{"compound": "2nd TS of In-O scission in In2O3 wet etching (etchant H3PO4, water solvent, cluster model InCl2(H2O)-OIn(OH)2(H2O))", "system": "3 further explicit waters, etchant at 1 mol/L, a path on which the metal first binds the new group; at this point: In-O breaks and H transfer", "method": "B3LYP-D4/C-PCM", "In-O bond distance (bond to the leaving group) [Å]": 2.565, "imag. freq. (abs. value) [cm-1]": 537}
{"compound": "first transition state in the aqueous cleavage of the In-O bond of In(OH)2(H2O)-OSn(OH)3 (a cluster model of an oxide of In, Ga, Zn or Sn, such as IGZO or ITO) by HF2⁻", "system": "3 further explicit waters, etchant at 1 mol/L, a path on which the metal first binds the new group; at this point: In-F forms and H transfer", "method": "B3LYP-D4/C-PCM", "In-O bond distance (bond to the leaving group) [Å]": 2.129, "imag. freq. (abs. value) [cm-1]": 60, "interatomic distance r(In-F) for the developing bond [Å]": 2.925, "angle between the forming bond and the leaving-group bond [deg]": 63}